At the r²SCAN+rVV10 level, Ti2O3 (No. 12) shows a magnetization M of 0.00 μ_B/atom. At the DFT-r2SCAN level, HfCsF5 (No. 62) shows a magnetization M of 0.00 μ_B/atom. According to DFT-r2SCAN, RhNiNa2Ge2 (No. 115) (remark: the magnetic order is undecided) has a magnetization M of 0.00 μ_B/atom. At the r²SCAN+rVV10 level, RuNaBr3 (No. 148) shows a magnetization M of 0.00 μ_B/atom. According to DFT-r2SCAN, Ba2AcN2I (Pc) has a magnetization M of 0.00 μ_B/atom. According to r²SCAN+rVV10, SnKP (No. 166) has a magnetization M of 0.00 μ_B/atom. According to DFT-r2SCAN, Cu2HfSi2 (No. 139) has a magnetization M of 0.00 μ_B/atom. At the DFT-r2SCAN level, MgNb2O6 (P-3) shows a magnetization M of 0.00 μ_B/atom. At the DFT-r2SCAN level, HoBi2O4I (P4/mmm) (remark: 4f moments left out) shows a magnetization M of 0.00 μ_B/atom. At the DFT-r2SCAN level, MgLi9B9 (No. 8) shows a magnetization M of 0.00 μ_B/atom. According to r²SCAN+rVV10, Cs2GeCl2F4 (No. 139) has a magnetization M of 0.00 μ_B/atom. According to r²SCAN+D4, ZrSeCl3 (No. 13) has a magnetization M of 0.00 μ_B/atom.